First-principles data

An iron interstitial defect in corundum (Al₂O₃) (charge -1, spin 1/2, about C1 symmetry, nucleus: Al with 6 O at 1.84 to 1.98 Å and 1 Fe at 2.26 Å, 2.26 Å from the atom with the most spin) was studied in HSE06 (remark: this charge is never the stable one), where its ²⁷Al quadrupolar coupling constant equals -8.86 MHz, its η_Q equals 0.50, its site spin magnetisation (Voronoi-cell integration) equals 0.003 electrons, its site-projected net spin of s character (PAW sphere) equals -0.002 electrons and its N_p↑ − N_p↓ in the atom's PAW sphere equals -0.002 electrons. Within HSE06, a vacancy of Al next to interstitial H in wurtzite AlN in P63mc (charge 0, spin 1, about Cs symmetry, nucleus: Al with 4 N at 1.87 to 1.89 Å, 1.89 Å from the atom with the most spin, mean of 2 alike) is found to have a ²⁷Al quadrupolar coupling constant of 3.75 MHz, a η_Q of 0.43, a site spin magnetisation (Voronoi-cell integration) of 0.004 electrons, a site-projected net spin of s character (PAW sphere) of -0.003 electrons, a N_p↑ − N_p↓ in the atom's PAW sphere of -0.003 electrons and a N_d↑ − N_d↓ in the atom's PAW sphere of 0.005 electrons.